Computed values

Q: What does DFT (r2SCAN) give for Nb on the W site in TaWSi$_4$ in C2/m, no. 12 (dopant: Nb, 16.7%)?
A: The mean density of states in a window of roughly ±0.4 eV centred on E$_F$ is 0.232 states/eV per atom.

Q: What does DFT (r2SCAN) give for a neutral Mo-site vacancy (next to 8 Al and 2 Ni) in Mo$_2$CuNiAl$_8$ in P4/mmm, no. 123 (24 atoms/cell)?
A: The mean density of states in a window of roughly ±0.4 eV centred on E$_F$ is 0.355 states/eV per atom.

Q: What does DFT (r2SCAN) give for a neutral N vacancy (site 3 of 6) in W3Mo5N8 in Cm (32-atom cell)?
A: The mean density of states in a window of roughly ±0.4 eV centred on E$_F$ is 0.366 states/eV per atom.

Q: What does DFT (r2SCAN) give for a neutral P-site vacancy in LiFeP in P4/nmm, no. 129 (24 atoms/cell) (remark: doubtful)?
A: The mean density of states in a window of roughly ±0.4 eV centred on E$_F$ is 0.387 states/eV per atom, the spin polarization around the Fermi energy is 0.88 %, the total spin moment per cell is 4.389 μ_B and the highest spin magnetic moment among all atomic sites is 2.357 μ_B.

Q: What does DFT (PBE) give for a neutral Si vacancy (4-fold site) in ZrCuSi2 in P4/nmm (under -1% of biaxial strain in the (001) plane (on the ordered crystal's own axes), 32-atom cell)?
A: The mean density of states in a window of roughly ±0.4 eV centred on E$_F$ is 0.413 states/eV per atom.

Q: What does DFT (PBE) give for Zn on the Li site in AgLiTcCl$_6$ in R3, no. 146 (on 1 of 4 sublattice sites) (remark: doubtful)?
A: The mean density of states in a window of roughly ±0.4 eV centred on E$_F$ is 0.808 states/eV per atom.

Task: estimate the GFN1-xTB (tight binding) result for Si$_6$CGe$_5$ in Cm, no. 8.
Answer: mean density of states in a window of roughly ±0.4 eV centred on E$_F$ 0.141 states/eV per atom

Task: estimate the RPBE result for O substituting for H in ε-TiH2 in I4/mmm (6.25% O).
Answer: mean density of states in a window of roughly ±0.4 eV centred on E$_F$ 0.462 states/eV per atom